Simulation summary

HSE06 on r²SCAN geometries run on BN in P63mc, I3 (T2) stacking fault on (0001), repeated every 50 Å (remark: a shift away from the gap comes only from the repetition) finished: calculated BGN = -0.049 eV, valence band maximum relative to that of the perfect crystal = -0.001 eV, CBM shift relative to the perfect crystal = 0.048 eV
r2SCAN meta-GGA run on SiC in F-43m, shifted antiphase boundary on (110), after sliding sideways from the ideal structure, repeated every 30 Å (remark: not checked against measurements; a shift away from the gap comes only from the repetition; not converged with the faults' spacing) finished: calculated BGN = 0.073 eV, valence band maximum relative to that of the perfect crystal = 0.152 eV, CBM shift relative to the perfect crystal = 0.079 eV